Simulation summary

Crystal, Symmetry, Theory, ΔEf [eV per atom]
Ga2AlBP4, P3m1, HSE, -0.34
BaAu2O4, I41/a, r²SCAN, -1.22
HgAlSeI, P3m1, BEEF-vdW, -0.62
Cu2AgZn, P4/mmm, r²SCAN, 0.01